Simulation summary

## Ba4Rh3C5 (barium rhodium carbide) in C2/m, #12
r2SCAN meta-GGA results
ratio of the second-greatest to the greatest of the three principal plasma energies: 0.62
share of sunlight that a flat surface absorbs: 61 %
transmittance of daylight through a film 200 nm thick: 0.00 %
plasmonic quality −ε1/ε2 at 555 nm: 0.00
reflectance at 555 nm: 38 %
contrast of the reflectance between polarisations at 555 nm: 13 points

## hexagonal dysprosium indate
HSE06 hybrid DFT results
remark: 4f levels left out
calculated least direct gap: 3.79 eV

## BaPdGe (barium palladium germanide) in P2_13, #198
r2SCAN meta-GGA results
shear modulus: 21 GPa
Young's modulus: 58 GPa

## In3AsS3 in Cm
Boltzmann equation in r2SCAN+rVV10 results
share of the lattice thermal conductivity that is tunnelling between modes at 300 K by the Boltzmann equation in r2SCAN: 3.13 %
ratio of the best direction's lattice thermal conductivity to the worst's at 300 K by the Boltzmann equation in r2SCAN: 2.91
lattice thermal conductivity in its worst direction at 300 K by the Boltzmann equation in r2SCAN: 1.25 W/(m K)
mean width of the phonons, as a share of their frequency, at 300 K by the Boltzmann equation in r2SCAN: 2.40 %
mean lattice thermal conductivity at 300 K by the Boltzmann equation in r2SCAN: 2.40 W/(m K)
mean lattice thermal conductivity in r2SCAN with dispersion forces at 300 K in grains of 20 nm: 1.13 W/(m K)

## Sc3BO6(011) surface in Pnma, #62
r2SCAN+rVV10 results
surface energy: 1.68 J/m2

## BaO3 (barium oxide) in P-42_1m, #113, carriers: electrons
a model fitted to full electron-phonon transport (PBEsol, on bands fitted to HSE06's) results
best power factor with electrons, as a mean over directions, by a model fitted to full matrix elements: 2.2 μW/(cm K²)

## YTeBr in Pmmn, #59
r2SCAN+rVV10 results
shear modulus: 11 GPa
Young's modulus: 29 GPa

## K2BaO2 (potassium barium oxide) in P-3m1, #164
r2SCAN meta-GGA results
bulk modulus: 38 GPa

## Na-Au-In compound NaAuIn2 in Cmcm, #63
phonons alone in r2SCAN, at 300 K results
mean free path of electrons at 300 K in r2SCAN: 10.6 nm

## ThSiTe in I4/mmm, #139
r2SCAN+rVV10 results
bulk modulus: 81 GPa

## Pt-Au-Sn compound PtAu2Sn4 in C2/m, #12
r2SCAN+rVV10 results
ratio of the second-greatest to the greatest of the three principal plasma energies: 0.85
share of sunlight that a flat surface absorbs: 30 %
transmittance of daylight through a film 10 nm thick: 17 %
plasmonic quality −ε1/ε2 at 633 nm: 0.39
reflectance at 633 nm: 67 %
contrast of the reflectance between polarisations at 633 nm: 11 points

## Hf-Cu-Sn compound HfCuSn in P6_3mc, #186
the Boltzmann equation for a metal (r2SCAN, scaled by Ziman's formula, with PBEsol's spin-orbit correction) results
phonon-limited resistivity at 77 K by Ziman's formula in r2SCAN, with any correction for spin-orbit coupling: 6.66 μΩ cm

## Lu2WO6 in P2/c
MPB, on r2SCAN with the gap of HSE06 results
least pitch of two waveguides at 633 nm: 918 nm

## Fe6CoAl in R-3m
r2SCAN, from the optical spectrum results
plasma energy of the free electrons: 4.84 eV

## AgGa2AsTe2 in I-4m2, #119
HSE06 hybrid DFT results
calculated band gap: 0.73 eV

## lithium ditungstate (Li2W2O7) in P-1, #2, gap: HSE06, wavelength: 589, thickness: 500
r2SCAN meta-GGA results
calculated Kane energy of the transition across the least direct gap: 0.02 eV